Simulation summary

Crystal & Space group & Case & Theory & Remark & Calculated band gap [eV] \\
\hline
intermetallic NbRhCo₄ & No. 216 & - & WC & - & 0.00 \\
mercury tin lead sulfide (Hg₄SnPb₃S₄) & No. 156 & - & HSE12s & doubtful: it relaxed to a cell whose proportions differ from the given one's by over 8% & 0.81 \\
Ba2MgAs2 & Cmc21 & - & HSE & - & 1.52 \\
Ga5P3Sb2 & R3m & +3% biaxial strain in the (11-20) plane, other dimensions held & HISS & - & 0.29 \\